Simulation summary

HISS run on H interstitial in amorphous In-Zn-O (In:Zn = 2:1), 168-atom cell, configuration 7, Fermi energy at the conduction band edge, ½H2 reference (remark: a learned potential made the glass; the activation energy is too high, to judge by measurements) finished: E_f + E_m (lowest formation energy, long-range migration barrier), q = +1 = 0.17 eV